Computed values

[PBEsol] MnAl (space group P4/mmm), +3% uniaxial strain along [110], other dimensions held: nearest-neighbor distance averaged over all atoms = 2.578 Å, minimum first-shell coordination distance d_min of Mn = 2.578 Å, longest Mn–X distance (X = first-shell neighbor) = 2.774 Å
[r2SCAN] monoclinic Pb₅Mg₂S₅Se₂ (space group Cm), lattice parameters set to Mg₂Cd₅S₅Se₂ values: nearest-neighbor distance averaged over all atoms = 2.674 Å, average distance from the Pb site to its 4 nearest neighbors = 2.948 Å